Computed values

[r2SCAN+rVV10] GaK3S3 in C2/m: nearest neighbours (Ga–S) = 2.24 Å, nearest neighbours (K–S) = 3.01 Å
[DFT-r2SCAN] Ag3ScAs2O8 in C2/m: nearest neighbours (As–O) = 1.68 Å, nearest neighbours (Sc–O) = 2.10 Å, nearest neighbours (Ag–O) = 2.22 Å
[DFT-r2SCAN] PtIr2Ni in I-4m2: nearest neighbours (Ir–Ir) = 2.68 Å, nearest neighbours (Ni–Ir) = 2.68 Å, nearest neighbours (Ni–Pt) = 2.68 Å
[DFT-r2SCAN] Pd6ScY in P4/mmm: nearest neighbours (Pd–Pd) = 2.80 Å, nearest neighbours (Sc–Pd) = 2.80 Å, nearest neighbours (Y–Pd) = 2.86 Å
[r2SCAN+U] Cs4Ni3O6 in P-1: nearest neighbours (Ni–O) = 1.79 Å, nearest neighbours (Cs–O) = 2.90 Å
[DFT-r2SCAN] Sn4GaPt3Sr2 in P-4m2: nearest neighbours (Pt–Sn) = 2.64 Å, nearest neighbours (Ga–Sn) = 2.74 Å, nearest neighbours (Sr–Sn) = 3.50 Å
[DFT-r2SCAN] Mg6SrBa5 in Immm: nearest neighbours (Sr–Mg) = 3.68 Å, nearest neighbours (Ba–Mg) = 3.73 Å
[DFT-r2SCAN] Mo4VTi in P4/mmm: nearest neighbours (Mo–Mo) = 2.67 Å, nearest neighbours (V–Mo) = 2.69 Å, nearest neighbours (Ti–Mo) = 2.75 Å